Computed values

## substitutional Ti on Co sites at the Σ11 (113)[1-10] symmetric tilt grain boundary of fluorite-type CoSi2, one solute atom per 0.94 nm²
DFT (r2SCAN) results
remark: not checked against measurements; the host has moments that may be an artifact; the fracture surfaces are metastable
free-surface segregation energy from its most stable form, off the lattice sites beside an empty Co site, in bulk CoSi2 (negative if bound) (solute at its most stable site on either fracture surface): -2.04 eV

## Si-terminated CoSi2(111)/β-Si3N4(0001) coincidence interface with W on the Co site, one solute atom per 0.49 nm², matched at 4:1 surface cells, rotated by 0°, Si3N4 strained by -1.2% and -1.2%
DFT (r2SCAN) results
remark: not checked against measurements; an idealized interface, with no sites tried inside the Si3N4; depends on the coverage, as the cell is narrow; the fracture surfaces are metastable
free-surface segregation energy from its most stable form, off the lattice sites beside an empty Co site, in bulk CoSi2 (negative if bound) (solute on the CoSi2 fracture surface): -0.92 eV